DFT results

amorphous SiO2 with 4.1 OH per nm², surface O atom (bonded to Si, and to Ru of the adsorbate; 0.5 Å below the adsorbate-free surface's top heavy atom; one of 2 alike) beside the adsorbed product of the step O-H* + O-Ru(C5H5)* → (O)2Ru* + CpH (earlier: RuCp2 binds at O-H and loses Cp as CpH), coverage 0.69 per nm² by r²SCAN+rVV10 (remark: one small patch, and a learned potential made the glass; the surface is metastable, as it has a lower form; the product may have lower forms) -> bond length d(O-Si) 1.62 Å, bond length between surface O and adsorbate Ru 1.91 Å